Computed values

low-density non-crystalline InGaZnO4 (mass density 5.24 g/cm³), O atom (neighbours Zn at 1.92 Å (which has 4 O), Zn at 2.11 Å (5 O), In at 2.12 Å (6 O), In at 2.16 Å (6 O)), pristine structure from quench run 2, 1 eV line broadening, absolute energy scale set by the measured peak of ZnO by r²SCAN with a full core hole (remark: such values missed their lab check; a learned potential made the glass) -> O K-edge onset energy (σ = 0.25 Mb) 531.81 eV, absorption-weighted mean photon energy ⟨E⟩ at the O K edge from 528 to 548 eV 538.70 eV, energy of the 1st of 4 peaks in the oxygen K-edge X-ray absorption spectrum 534.6 eV, O K-edge XAS peak position (peak 2 of 4) 538.7 eV, O K-edge XAS peak energy E_peak (3rd of 4) 541.5 eV, energy of the 4th of 4 peaks in the oxygen K-edge X-ray absorption spectrum 546.4 eV